According to GGA-PBEsol, AgZn₂AlSe₄ (I4̄2m, #121) has a reciprocal of the direction-averaged inverse hole effective mass of 0.270 m_e, an isotropic shear modulus μ (Hill approximation) of 23.54 GPa, a Young's modulus (Voigt–Reuss–Hill average) of 62.87 GPa, an elastic stiffness coefficient c11 of 83.95 GPa and an elastic stiffness coefficient c12 of 53.46 GPa.